Calculated properties

We ran rev-vdW-DF2 on AlHF₂(ads) → AlF₂(ads) + H(ads) on Al-terminated Al₃Ti(110) and found that its stretched Al-H bond length in the TS geometry (bond breaking) is 1.92 angstrom, its rigid-slab imaginary frequency at the first-order saddle point, given as a positive number is 283 cm^-1, its transition-state net Bader charge of the adsorbate is -1.07 e and its ΔZPE‡ (forward) is -0.05 eV.
We ran rev-vdW-DF2 on AlHCl₂(ads) → AlCl₂(ads) + H(ads) on Al-terminated Al₃Ta(110) and found that its stretched Al-H bond length in the TS geometry (bond breaking) is 2.58 angstrom, its rigid-slab imaginary frequency at the first-order saddle point, given as a positive number is 377 cm^-1, its transition-state net Bader charge of the adsorbate is -1.18 e and its ΔZPE‡ (forward) is -0.07 eV.
We ran rev-vdW-DF2 on the bond scission step AlH(CH₃)₂* → Al(CH₃)₂* + H* on the Al/Sc-terminated (111) facet of Al₃Sc decorated with Al adatoms at 16.4 nm⁻² (1.16 nm² surface supercell) (remark: the barrier may be too high, as the path starts above the reactants' lowest state; counts from the reactant's rearranged layer) and found that its stretched Al-H bond length in the TS geometry (bond breaking) is 2.86 angstrom, its rigid-slab imaginary frequency at the first-order saddle point, given as a positive number is 34 cm^-1 and its ΔZPE‡ (forward) is -0.06 eV.
We ran rev-vdW-DF2 on the reaction AlH(N(CH3)3)* → Al(N(CH3)3)* + H* on Mo(110) and found that its stretched Al-H bond length in the TS geometry (bond breaking) is 1.93 angstrom, its rigid-slab imaginary frequency at the first-order saddle point, given as a positive number is 229 cm^-1, its transition-state net Bader charge of the adsorbate is 0.48 e and its ΔZPE‡ (forward) is -0.05 eV.
When the reaction AlH(CH3)2Cl* + Ti(CH3)Cl2* → Al(CH3)2Cl* + TiH(CH3)Cl2* on Al-terminated γ-TiAl(110) is calculated with rev-vdW-DF2 (remark: the saddle is only one stage's, and another may be higher; the barrier may be far too high, as the path may not begin at the reactant's lowest pose; the path may not begin at the reactant's pose; DFT didn't follow the whole path), the stretched Al-H bond length in the TS geometry (bond breaking) is 1.82 angstrom, the H-Ti bond length in the transition state (forming bond) is 2.61 angstrom, the rigid-slab imaginary frequency at the first-order saddle point, given as a positive number is 361 cm^-1, the transition-state net Bader charge of the adsorbate is -2.22 e and the ΔZPE‡ (forward) is 0.02 eV.
We ran rev-vdW-DF2 on the surface reaction AlH₂_ads → AlH_ads + H_ads on CoAl(110), Al/Co termination and found that its stretched Al-H bond length in the TS geometry (bond breaking) is 2.32 angstrom, its rigid-slab imaginary frequency at the first-order saddle point, given as a positive number is 402 cm^-1 and its transition-state net Bader charge of the adsorbate is 0.64 e.
We ran rev-vdW-DF2 on the surface reaction AlH₂I_ads → AlHI_ads + H_ads on NiAl(110), Al/Ni termination and found that its stretched Al-H bond length in the TS geometry (bond breaking) is 2.24 angstrom, its rigid-slab imaginary frequency at the first-order saddle point, given as a positive number is 263 cm^-1, its transition-state net Bader charge of the adsorbate is 0.18 e and its ΔZPE‡ (forward) is -0.07 eV.
When the step in which adsorbed AlH(CH₃)₂Cl and adsorbed RuCl₃ react to give adsorbed Al(CH₃)₂Cl and adsorbed RuHCl₃ on Al-terminated RuAl(100) is calculated with rev-vdW-DF2 (remark: the barrier may be far too high, as the path may not begin at the reactant's lowest pose), the stretched Al-H bond length in the TS geometry (bond breaking) is 1.88 angstrom, the H-Ru bond length in the transition state (forming bond) is 2.48 angstrom, the rigid-slab imaginary frequency at the first-order saddle point, given as a positive number is 59 cm^-1, the transition-state net Bader charge of the adsorbate is -3.25 e and the ΔZPE‡ (forward) is -0.02 eV.
When the surface reaction AlH₃F_ads → AlH₂F_ads + H_ads on IrAl(110), Al/Ir termination is calculated with rev-vdW-DF2 (remark: the barrier may be too low, as DFT didn't follow the whole path), the stretched Al-H bond length in the TS geometry (bond breaking) is 2.88 angstrom, the rigid-slab imaginary frequency at the first-order saddle point, given as a positive number is 262 cm^-1, the transition-state net Bader charge of the adsorbate is 0.11 e and the ΔZPE‡ (forward) is -0.08 eV.
We ran rev-vdW-DF2 on the reaction AlH(N(CH3)3)* → Al(N(CH3)3)* + H* on Al/Rh-terminated RhAl(110) and found that its stretched Al-H bond length in the TS geometry (bond breaking) is 2.42 angstrom, its rigid-slab imaginary frequency at the first-order saddle point, given as a positive number is 312 cm^-1, its transition-state net Bader charge of the adsorbate is 1.32 e and its ΔZPE‡ (forward) is -0.04 eV.
We ran rev-vdW-DF2 on AlH₂Cl* → AlHCl* + H* on W(110) and found that its stretched Al-H bond length in the TS geometry (bond breaking) is 1.91 angstrom, its rigid-slab imaginary frequency at the first-order saddle point, given as a positive number is 220 cm^-1, its transition-state net Bader charge of the adsorbate is -0.27 e and its ΔZPE‡ (forward) is -0.04 eV.